Relaxed structures from a DFT study of Ti on Al's site at the 1/2⟨110⟩ 60° dislocation in Al (Fm-3m)

They can include metastable forms and reference structures, such as a clean host or a free molecule. Learned potentials proposed many of the starting structures, and made any amorphous part.

The defect in the dipole's cell (Al629Ti), relaxed in PBEsol with the first 423 atoms held:
630
Lattice="43.3893 0 -0.7098 1.2841 27.7781 0.7352 0 0 8.5178" pbc="T T T"
Al 20.826 1.059 -0.305
Al 42.283 10.453 -0.291
Al 39.009 12.646 -0.262
Al 27.617 3.15 -0.191
Al 22.583 3.271 -0.233
Al 24.313 5.518 -0.17
Al 40.767 8.048 -0.192
Al 37.442 10.248 -0.186
Al 36.067 0.99 -0.058
Al 32.639 3.179 -0.118
Al 37.671 3.33 -0.068
Al 29.294 5.449 -0.14
Al 34.268 5.519 -0.109
Al 39.254 5.678 -0.104
Al 26.018 7.792 -0.125
Al 30.944 7.769 -0.119
Al 21.109 7.94 -0.125
Al 35.867 7.873 -0.133
Al 41.154 1.187 -0.003
Al 42.734 3.523 -0.03
Al 2.209 8.272 0.344
Al 3.698 10.674 0.251
Al 0.896 5.864 0.652
Al 2.873 1.386 0.794
Al 4.491 3.717 0.83
Al 44.328 24.488 0.819
Al 40.845 26.63 0.753
Al 41.233 19.77 0.943
Al 42.745 22.14 0.854
Al 8.019 1.49 0.991
Al 42.991 15.171 1.014
Al 18.273 1.177 1.109
Al 13.153 1.408 1.09
Al 9.747 3.768 1.118
Al 6.125 5.994 1.135
Al 41.42 12.756 1.096
Al 25.104 3.194 1.203
Al 20.053 3.373 1.179
Al 14.944 3.61 1.175
Al 21.814 5.596 1.242
Al 43.195 8.152 1.166
Al 39.868 10.345 1.187
Al 30.129 3.143 1.265
Al 35.153 3.246 1.332
Al 26.805 5.466 1.262
Al 31.78 5.468 1.298
Al 36.758 5.592 1.316
Al 16.768 5.804 1.251
Al 41.759 5.77 1.322
Al 11.492 6.012 1.274
Al 28.48 7.762 1.299
Al 33.406 7.808 1.298
Al 23.559 7.853 1.292
Al 18.676 8.045 1.302
Al 38.322 7.954 1.264
Al 13.914 8.303 1.338
Al 38.609 1.086 1.392
Al 40.196 3.424 1.367
Al 9.278 8.399 1.398
Al 20.391 10.314 1.353
Al 15.6 10.571 1.396
Al 17.28 12.84 1.433
Al 10.841 10.766 1.463
Al 12.485 13.056 1.479
Al 14.131 15.335 1.505
Al 9.285 15.421 1.545
Al 15.8 17.611 1.541
Al 2.543 26.828 1.519
Al 4.59 8.361 1.597
Al 6.091 10.733 1.584
Al 7.673 13.087 1.55
Al 4.438 15.35 1.617
Al 1.169 17.57 1.647
Al 6.042 17.709 1.586
Al 10.927 17.733 1.557
Al 2.744 19.945 1.594
Al 17.502 19.881 1.586
Al 12.593 20.028 1.586
Al 7.667 20.05 1.58
Al 4.342 22.299 1.57
Al 14.298 22.302 1.631
Al 9.317 22.37 1.6
Al 5.97 24.639 1.578
Al 7.621 26.969 1.622
Al 2.851 12.971 1.67
Al 16.026 24.549 1.694
Al 10.992 24.67 1.651
Al 12.698 26.944 1.728
Al 1.298 10.569 1.763
Al 17.784 26.762 1.766
Al 1.9 3.621 2.147
Al 38.295 26.529 2.14
Al 0.314 1.288 2.159
Al 3.465 5.945 2.217
Al 41.802 24.394 2.223
Al 43.389 26.731 2.198
Al 5.437 1.463 2.298
Al 43.678 19.864 2.326
Al 7.12 3.751 2.441
Al 43.83 12.869 2.449
Al 42.132 17.473 2.403
Al 20.826 1.059 2.534
Al 15.714 1.298 2.523
Al 10.59 1.477 2.476
Al 42.283 10.453 2.548
Al 40.58 15.061 2.495
Al 27.617 3.15 2.649
Al 22.583 3.271 2.606
Al 17.508 3.488 2.596
Al 12.357 3.721 2.583
Al 40.767 8.048 2.648
Al 39.009 12.646 2.577
Al 32.639 3.179 2.722
Al 29.294 5.449 2.7
Al 24.312 5.518 2.669
Al 34.268 5.519 2.73
Al 19.304 5.694 2.663
Al 39.254 5.678 2.736
Al 14.176 5.92 2.684
Al 8.78 6.023 2.666
Al 26.018 7.792 2.714
Al 30.943 7.769 2.72
Al 21.109 7.94 2.714
Al 35.867 7.873 2.706
Al 16.274 8.166 2.736
Al 37.442 10.248 2.653
Al 36.067 0.99 2.781
Al 41.154 1.187 2.837
Al 37.671 3.33 2.771
Al 42.734 3.523 2.809
Al 11.592 8.408 2.785
Al 17.988 10.436 2.791
Al 13.221 10.698 2.846
Al 19.672 12.708 2.832
Al 6.946 8.365 2.88
Al 8.466 10.761 2.934
Al 14.886 12.964 2.875
Al 10.078 13.096 2.929
Al 16.541 15.235 2.907
Al 11.711 15.399 2.942
Al 5.264 13.044 3.023
Al 6.861 15.402 2.995
Al 3.602 17.651 3.031
Al 8.484 17.739 2.988
Al 13.367 17.689 2.969
Al 5.204 20.01 3.003
Al 15.051 19.967 3.008
Al 10.131 20.057 3.002
Al 1.852 22.226 2.984
Al 6.83 22.35 3.002
Al 11.806 22.353 3.037
Al 3.457 24.572 2.968
Al 8.481 24.676 3.034
Al 5.082 26.911 2.983
Al 3.698 10.674 3.091
Al 2.017 15.271 3.087
Al 16.796 22.224 3.058
Al 18.557 24.448 3.121
Al 13.506 24.626 3.097
Al 10.161 26.978 3.105
Al 2.209 8.272 3.184
Al 20.337 26.644 3.191
Al 15.237 26.868 3.173
Al 0.896 5.864 3.491
Al 2.873 1.386 3.633
Al 40.845 26.63 3.592
Al 4.491 3.717 3.669
Al 42.745 22.14 3.694
Al 44.328 24.488 3.658
Al 8.019 1.49 3.83
Al 41.233 19.77 3.782
Al 18.273 1.177 3.948
Al 13.153 1.408 3.929
Al 41.42 12.756 3.935
Al 42.991 15.171 3.853
Al 25.104 3.194 4.042
Al 20.053 3.373 4.018
Al 14.944 3.61 4.014
Al 9.747 3.768 3.958
Al 6.125 5.994 3.974
Al 43.195 8.152 4.005
Al 39.868 10.345 4.027
Al 30.129 3.143 4.105
Al 26.805 5.466 4.102
Al 31.78 5.468 4.137
Al 21.814 5.596 4.082
Al 16.768 5.804 4.09
Al 11.492 6.012 4.114
Al 28.48 7.762 4.138
Al 33.406 7.808 4.137
Al 23.559 7.853 4.131
Al 18.676 8.045 4.142
Al 38.322 7.954 4.104
Al 38.609 1.086 4.231
Al 35.153 3.246 4.171
Al 40.196 3.424 4.206
Al 36.758 5.592 4.155
Al 41.759 5.77 4.161
Al 13.914 8.303 4.177
Al 9.278 8.399 4.238
Al 20.391 10.314 4.192
Al 15.6 10.571 4.235
Al 10.841 10.766 4.302
Al 17.28 12.84 4.272
Al 12.485 13.056 4.318
Al 14.131 15.335 4.344
Al 4.59 8.361 4.436
Al 6.091 10.733 4.423
Al 7.673 13.087 4.389
Al 9.285 15.421 4.384
Al 15.8 17.611 4.38
Al 6.042 17.709 4.425
Al 10.927 17.733 4.397
Al 2.744 19.945 4.433
Al 17.502 19.881 4.426
Al 12.593 20.028 4.425
Al 7.667 20.05 4.419
Al 4.342 22.299 4.409
Al 9.317 22.37 4.44
Al 5.97 24.639 4.417
Al 2.543 26.828 4.358
Al 2.851 12.971 4.509
Al 4.438 15.35 4.456
Al 1.169 17.57 4.487
Al 14.298 22.302 4.47
Al 16.026 24.549 4.533
Al 10.992 24.67 4.49
Al 7.621 26.969 4.461
Al 1.298 10.569 4.602
Al 17.784 26.762 4.605
Al 12.698 26.944 4.567
Al 0.314 1.288 4.998
Al 1.9 3.621 4.986
Al 38.295 26.529 4.98
Al 43.389 26.731 5.037
Al 5.437 1.463 5.137
Al 3.465 5.945 5.056
Al 41.802 24.394 5.062
Al 42.132 17.473 5.243
Al 43.678 19.864 5.165
Al 10.59 1.477 5.316
Al 7.12 3.751 5.281
Al 43.83 12.869 5.289
Al 40.58 15.061 5.334
Al 20.826 1.059 5.374
Al 15.714 1.298 5.362
Al 22.583 3.271 5.445
Al 17.508 3.488 5.436
Al 12.357 3.721 5.422
Al 42.283 10.453 5.387
Al 39.009 12.646 5.417
Al 27.617 3.15 5.488
Al 29.294 5.449 5.539
Al 24.312 5.518 5.508
Al 19.304 5.694 5.502
Al 14.176 5.92 5.523
Al 8.78 6.023 5.506
Al 35.867 7.873 5.545
Al 40.767 8.048 5.487
Al 37.442 10.248 5.493
Al 36.067 0.99 5.62
Al 32.639 3.179 5.561
Al 37.671 3.33 5.61
Al 42.734 3.523 5.648
Al 34.268 5.519 5.57
Al 39.254 5.678 5.575
Al 26.018 7.792 5.553
Al 30.944 7.769 5.56
Al 21.109 7.94 5.553
Al 16.274 8.166 5.576
Al 11.592 8.408 5.624
Al 17.988 10.436 5.63
Al 41.154 1.187 5.676
Al 6.946 8.365 5.72
Al 13.221 10.698 5.685
Al 19.672 12.708 5.671
Al 14.886 12.964 5.714
Al 16.541 15.235 5.746
Al 8.466 10.761 5.773
Al 10.078 13.096 5.768
Al 6.861 15.402 5.835
Al 11.711 15.399 5.781
Al 8.484 17.739 5.827
Al 13.367 17.689 5.809
Al 5.204 20.01 5.842
Al 15.051 19.967 5.847
Al 10.131 20.057 5.841
Al 1.852 22.226 5.823
Al 6.83 22.35 5.841
Al 3.457 24.572 5.807
Al 5.082 26.911 5.823
Al 3.698 10.674 5.93
Al 5.264 13.044 5.863
Al 2.017 15.271 5.926
Al 3.602 17.651 5.871
Al 16.796 22.224 5.897
Al 11.806 22.353 5.877
Al 13.506 24.626 5.936
Al 8.481 24.676 5.873
Al 10.161 26.978 5.945
Al 2.209 8.272 6.023
Al 18.557 24.448 5.96
Al 20.337 26.644 6.031
Al 15.237 26.868 6.012
Al 0.896 5.864 6.33
Al 40.845 26.63 6.432
Al 2.873 1.386 6.472
Al 4.491 3.717 6.508
Al 42.745 22.14 6.533
Al 44.328 24.488 6.497
Al 41.233 19.77 6.622
Al 8.019 1.49 6.669
Al 42.991 15.171 6.692
Al 18.273 1.177 6.787
Al 13.153 1.408 6.769
Al 9.747 3.768 6.797
Al 6.125 5.994 6.814
Al 43.195 8.152 6.845
Al 41.42 12.756 6.775
Al 30.129 3.143 6.944
Al 25.104 3.194 6.882
Al 20.053 3.373 6.858
Al 14.944 3.61 6.853
Al 26.805 5.466 6.941
Al 21.814 5.596 6.921
Al 16.768 5.804 6.929
Al 38.322 7.954 6.943
Al 39.868 10.345 6.866
Al 35.153 3.246 7.01
Al 40.196 3.424 7.046
Al 31.78 5.468 6.976
Al 36.758 5.592 6.995
Al 41.759 5.77 7
Al 11.493 6.012 6.953
Al 28.48 7.762 6.977
Al 33.406 7.808 6.976
Al 23.559 7.853 6.971
Al 18.676 8.045 6.981
Al 13.914 8.303 7.016
Al 20.391 10.314 7.032
Al 38.609 1.086 7.071
Al 9.278 8.399 7.077
Al 15.6 10.571 7.074
Al 10.841 10.766 7.142
Al 17.28 12.84 7.112
Al 7.673 13.087 7.228
Al 12.485 13.056 7.157
Al 14.131 15.335 7.183
Al 9.285 15.421 7.223
Al 15.8 17.611 7.219
Al 10.927 17.733 7.236
Al 4.342 22.299 7.248
Al 2.543 26.828 7.197
Al 4.59 8.361 7.275
Al 6.091 10.733 7.262
Al 2.851 12.971 7.348
Al 4.438 15.35 7.295
Al 1.169 17.57 7.326
Al 6.042 17.709 7.265
Al 2.744 19.945 7.273
Al 17.502 19.881 7.265
Al 12.593 20.028 7.264
Al 7.667 20.05 7.258
Al 14.298 22.302 7.31
Al 9.317 22.37 7.279
Al 5.97 24.639 7.256
Al 10.992 24.67 7.33
Al 7.621 26.969 7.301
Al 1.298 10.569 7.442
Al 16.026 24.549 7.372
Al 17.784 26.762 7.445
Al 12.698 26.944 7.406
Al 0.314 1.288 7.838
Al 1.9 3.621 7.826
Al 38.295 26.529 7.819
Al 3.465 5.945 7.895
Al 41.802 24.394 7.901
Al 43.389 26.731 7.876
Al 5.437 1.463 7.977
Al 43.678 19.864 8.005
Al 7.12 3.751 8.12
Al 43.83 12.869 8.128
Al 42.132 17.473 8.082
Al 15.714 1.298 8.202
Al 10.59 1.477 8.155
Al 40.58 15.061 8.174
Al 17.508 3.488 8.275
Al 12.357 3.721 8.262
Al 19.304 5.694 8.341
Al 8.78 6.023 8.345
Al 14.176 5.92 8.362
Al 16.274 8.166 8.415
Al 11.592 8.408 8.464
Al 17.988 10.436 8.47
Al 13.221 10.698 8.524
Al 19.672 12.708 8.511
Al 6.946 8.365 8.559
Al 8.466 10.761 8.613
Al 14.886 12.964 8.553
Al 10.078 13.096 8.607
Al 16.541 15.235 8.586
Al 11.711 15.399 8.621
Al 13.367 17.689 8.648
Al 3.457 24.572 8.647
Al 5.264 13.044 8.702
Al 6.861 15.402 8.674
Al 3.602 17.651 8.71
Al 8.484 17.739 8.667
Al 5.204 20.01 8.681
Al 15.051 19.967 8.687
Al 10.131 20.057 8.68
Al 1.852 22.226 8.663
Al 16.796 22.224 8.737
Al 6.83 22.35 8.681
Al 11.806 22.353 8.716
Al 8.481 24.676 8.713
Al 5.082 26.911 8.662
Al 2.017 15.271 8.766
Al 18.557 24.448 8.8
Al 13.506 24.626 8.776
Al 10.161 26.978 8.784
Al 20.337 26.644 8.87
Al 15.237 26.868 8.852
Al 25.916 0.871 -0.271
Al 30.993 0.85 -0.161
Al 34.172 12.47 -0.152
Al 27.689 10.087 -0.095
Al 32.569 10.111 -0.123
Al 22.812 10.209 -0.079
Al 29.327 12.427 -0.08
Al 30.937 14.775 -0.083
Al 24.483 12.486 -0.04
Al 26.13 14.766 -0.012
Al 27.769 17.116 0.013
Al 24.668 19.5 0.127
Ti 29.291 19.504 0.076
Al 27.303 21.761 0.175
Al 32.544 21.83 0.301
Al 28.896 24.083 0.334
Al 23.695 24.19 0.284
Al 25.465 26.405 0.367
Al 30.608 26.328 0.458
Al 34.14 24.101 0.649
Al 35.744 26.434 0.672
Al 37.722 21.952 0.823
Al 39.265 24.295 0.783
Al 39.715 17.366 1.04
Al 23.375 0.95 1.124
Al 38.173 14.948 1.142
Al 36.391 19.549 1.109
Al 28.45 0.84 1.191
Al 36.594 12.546 1.215
Al 34.919 17.135 1.206
Al 33.526 0.906 1.319
Al 25.248 10.133 1.332
Al 30.127 10.084 1.312
Al 35.007 10.169 1.27
Al 31.743 12.43 1.307
Al 33.354 14.774 1.278
Al 26.909 12.424 1.359
Al 22.07 12.583 1.396
Al 28.534 14.765 1.376
Al 23.721 14.85 1.426
Al 30.128 17.129 1.364
Al 31.654 19.459 1.395
Al 18.937 15.112 1.469
Al 25.383 17.11 1.464
Al 20.623 17.385 1.511
Al 26.997 19.388 1.52
Al 22.336 19.658 1.569
Al 29.868 21.79 1.616
Al 24.467 21.883 1.608
Al 19.309 22.128 1.637
Al 26.279 24.083 1.702
Al 21.106 24.335 1.7
Al 31.501 24.062 1.828
Al 28.023 26.34 1.818
Al 22.898 26.519 1.772
Al 33.178 26.355 2.006
Al 35.162 21.864 2.139
Al 36.709 24.196 2.163
Al 40.246 22.048 2.273
Al 38.804 19.666 2.42
Al 37.309 17.251 2.539
Al 25.913 0.876 2.569
Al 35.761 14.846 2.632
Al 30.988 0.847 2.679
Al 27.687 10.086 2.744
Al 32.567 10.115 2.715
Al 34.167 12.474 2.688
Al 30.932 14.753 2.75
Al 32.499 17.094 2.721
Al 33.997 19.45 2.686
Al 22.811 10.207 2.762
Al 29.327 12.405 2.754
Al 24.481 12.479 2.796
Al 26.118 14.748 2.828
Al 21.329 14.981 2.868
Al 27.749 17.03 2.86
Al 23.005 17.251 2.907
Al 18.218 17.507 2.947
Al 29.317 19.411 2.861
Al 24.697 19.516 2.971
Al 19.93 19.777 2.999
Al 27.055 21.805 3.034
Al 21.845 22.021 3.045
Al 32.472 21.814 3.128
Al 23.672 24.207 3.12
Al 28.855 24.032 3.165
Al 25.46 26.409 3.201
Al 30.587 26.326 3.294
Al 34.122 24.088 3.486
Al 35.736 26.429 3.514
Al 39.268 24.297 3.621
Al 37.727 21.953 3.66
Al 39.719 17.365 3.88
Al 36.392 19.549 3.944
Al 28.451 0.842 4.031
Al 23.377 0.947 3.966
Al 38.17 14.95 3.98
Al 34.899 17.148 4.044
Al 35.008 10.168 4.109
Al 31.745 12.432 4.147
Al 36.592 12.547 4.053
Al 33.338 14.787 4.118
Al 33.527 0.907 4.159
Al 25.247 10.131 4.172
Al 30.127 10.088 4.154
Al 26.904 12.417 4.201
Al 22.07 12.584 4.234
Al 28.531 14.714 4.221
Al 30.114 17.094 4.229
Al 23.717 14.85 4.27
Al 18.939 15.11 4.308
Al 25.371 17.105 4.3
Al 27.035 19.387 4.346
Al 31.629 19.465 4.271
Al 20.617 17.381 4.351
Al 22.328 19.654 4.404
Al 29.819 21.781 4.437
Al 24.417 21.897 4.452
Al 19.308 22.127 4.477
Al 26.254 24.103 4.548
Al 21.105 24.334 4.541
Al 22.899 26.519 4.614
Al 31.484 24.066 4.662
Al 28.023 26.342 4.655
Al 33.171 26.346 4.845
Al 35.171 21.862 4.978
Al 36.717 24.196 5.002
Al 40.244 22.047 5.111
Al 38.803 19.663 5.258
Al 25.914 0.876 5.409
Al 37.308 17.251 5.374
Al 30.988 0.846 5.518
Al 34.169 12.472 5.524
Al 35.756 14.848 5.47
Al 34 19.451 5.523
Al 27.687 10.085 5.585
Al 32.567 10.113 5.556
Al 22.812 10.208 5.6
Al 29.327 12.401 5.603
Al 24.481 12.481 5.64
Al 30.935 14.749 5.597
Al 32.489 17.105 5.578
Al 26.119 14.75 5.667
Al 21.329 14.98 5.711
Al 27.751 17.037 5.676
Al 23.006 17.251 5.747
Al 18.217 17.506 5.788
Al 24.7 19.515 5.794
Al 29.3 19.461 5.791
Al 19.93 19.777 5.838
Al 27.086 21.8 5.835
Al 21.844 22.021 5.892
Al 32.488 21.824 5.95
Al 28.859 24.027 6.005
Al 23.677 24.201 5.966
Al 30.586 26.315 6.138
Al 25.461 26.403 6.052
Al 34.125 24.083 6.327
Al 35.739 26.429 6.35
Al 37.726 21.951 6.496
Al 39.268 24.295 6.462
Al 39.715 17.366 6.718
Al 23.375 0.95 6.804
Al 38.172 14.949 6.819
Al 36.392 19.548 6.781
Al 28.449 0.834 6.87
Al 35.007 10.168 6.948
Al 36.593 12.545 6.892
Al 34.914 17.14 6.877
Al 33.528 0.905 6.997
Al 25.249 10.133 7.011
Al 30.128 10.082 6.995
Al 26.908 12.423 7.044
Al 31.746 12.426 6.99
Al 33.351 14.773 6.955
Al 22.07 12.583 7.073
Al 28.535 14.762 7.062
Al 23.721 14.851 7.113
Al 18.937 15.112 7.148
Al 25.386 17.109 7.134
Al 30.12 17.145 7.088
Al 31.638 19.498 7.131
Al 20.622 17.385 7.19
Al 26.996 19.398 7.191
Al 22.337 19.656 7.239
Al 29.882 21.801 7.269
Al 24.48 21.88 7.295
Al 19.309 22.128 7.317
Al 26.294 24.061 7.398
Al 21.107 24.335 7.382
Al 31.499 24.052 7.512
Al 28.021 26.335 7.49
Al 22.901 26.516 7.455
Al 33.181 26.35 7.68
Al 35.201 21.871 7.817
Al 36.72 24.201 7.84
Al 40.242 22.048 7.952
Al 38.801 19.665 8.096
Al 37.311 17.248 8.214
Al 35.768 14.842 8.309
Al 32.531 17.081 8.392
Al 34.021 19.445 8.359
Al 21.328 14.98 8.549
Al 23.007 17.243 8.585
Al 18.219 17.506 8.627
Al 19.936 19.776 8.678
Al 21.847 22.019 8.728
